r²SCAN run on tetragonal Ag2HgSnS4 (#121), ε_[001] = +1%, uniaxial finished: computed band-gap energy = 0.31 eV; vs experiment: unstrained Ag2HgSnS4 (orthorhombic): band gap 1.38 eV (298 K)
PET-OMat-S+D3(BJ) (machine-learned potential) run on rhombohedral AlGeTe (#166) finished: stiffness matrix element C44 = 10.21 GPa, isotropic Poisson ratio (VRH) = 0.240